Computed values

4H-silicon carbide (space group P6$_{3}$mc), Zr incorporated on the C sublattice, 4H polytype, quasi-cubic (k) C site, charge +2, Zr relaxed off the site by DFT (r2SCAN) → distance from Zr to Si (the 3rd nearest Si among the neighbors of Zr and of its starting site) 2.49 Å, stretching force constant between Zr and Si (the 3rd nearest Si among the neighbors of Zr and of its starting site) 12.3 eV/Å², distance from Zr to Si (the 4th nearest Si among the neighbors of Zr and of its starting site) 2.65 Å, stretching force constant between Zr and Si (the 4th nearest Si among the neighbors of Zr and of its starting site) 6.9 eV/Å²